With r2SCAN meta-GGA, we obtain for the B20 MnSi (100) surface a surface formation energy of 1.86 J/m^2.
Calculations on the Sn6SiO8 (110) surface in F-43m with r2SCAN meta-GGA yield a surface formation energy of 0.44 J/m^2.
Calculations on the Cu3InTe4 (102) surface in P-4m2 with r2SCAN+rVV10 yield a surface formation energy of 0.44 J/m^2.
With r2SCAN meta-GGA, we obtain for the C6Te2F12 (011) surface in P2_1/c a surface formation energy of 0.03 J/m^2.
Calculations on the K3MoF6 (100) surface in Fm-3m with r2SCAN+U (remark: perhaps lowered by a distortion) yield a surface formation energy of 0.47 J/m^2.
Calculations on the (321) surface of Ca2Ni3Si5 in Ibam (no spin) with r2SCAN meta-GGA yield a surface formation energy of 1.34 J/m^2.
With r2SCAN+rVV10, we obtain for the (-113) surface of Ca4TiN4 in P-1 a surface formation energy of 1.25 J/m^2.
With r2SCAN+rVV10, we obtain for the Ag2Ga2SeS3 (11-1) surface in C2 a surface formation energy of 0.56 J/m^2.
With r2SCAN+rVV10, we obtain for the (10-14) surface of In2S in R-3m a surface formation energy of 0.39 J/m^2.
With r2SCAN meta-GGA, we obtain for the La3Mg7Sn4 (001) surface in C2/m a surface formation energy of 0.83 J/m^2.
With r2SCAN meta-GGA, we obtain for the (102) surface of orthorhombic Sr2Ge in Pnma a surface formation energy of 0.68 J/m^2.
Calculations on the AgHg2AlSe4 (102) surface in I-4 with r2SCAN meta-GGA yield a surface formation energy of 0.29 J/m^2.
With r2SCAN+rVV10, we obtain for the (105) surface of Pb3GeS4 in I4/mmm (remark: perhaps lowered by a distortion) a surface formation energy of 0.29 J/m^2.
Calculations on the (101) surface of Li4MgHg3 in Immm with r2SCAN meta-GGA yield a surface formation energy of 0.66 J/m^2.
Calculations on the Bi2(SO4)3 (20-1) surface in C2/c with r2SCAN meta-GGA yield a surface formation energy of 0.27 J/m^2.
Calculations on the Hg2SiF5 (010) surface in Cm with r2SCAN+rVV10 yield a surface formation energy of 0.28 J/m^2.
With r2SCAN meta-GGA, we obtain for the Ca3GaN3 (0001) surface in P6_3/m a surface formation energy of 0.67 J/m^2.
Calculations on the Ga2TeS2 (211) surface in I4_1md with r2SCAN+rVV10 (remark: may be polar) yield a surface formation energy of 0.71 J/m^2.
With r2SCAN meta-GGA, we obtain for the ScRhGe (21-31) surface in P-62m a surface formation energy of 1.80 J/m^2.
Calculations on the Li2Er2B2TeO10 (100) surface in P2_1/c with r2SCAN meta-GGA yield a surface formation energy of 0.74 J/m^2.
With r2SCAN+rVV10, we obtain for the (001) surface of BaSc2O2 in I4/mmm a surface formation energy of 0.76 J/m^2.
With r2SCAN+rVV10, we obtain for the (116) surface of MgGeAs2 in I-42d a surface formation energy of 0.85 J/m^2.
Calculations on the (112) surface of Ag4SnSe4 in Cmcm with r2SCAN+rVV10 yield a surface formation energy of 0.41 J/m^2.
With r2SCAN+rVV10, we obtain for the Sr2Ga (210) surface in Pnma a surface formation energy of 0.61 J/m^2.